the beryllium ruthenium silicide BeRuSi in I4mm, No. 107 was studied in WC, where its volume equals 11.1 Å³/atom.

the copper titanium fluoride Cu₂TiF₆ in P3̄1m, No. 162 was studied in PBEsol (remark: doubtful: the cell is unstable against strain in DFT), where its elastic constant C11 equals 99.11 GPa, its elastic constant C12 equals 84.72 GPa, its elastic constant C13 equals 88.74 GPa, its elastic constant C33 equals 128.1 GPa and its elastic constant C44 equals -27.53 GPa.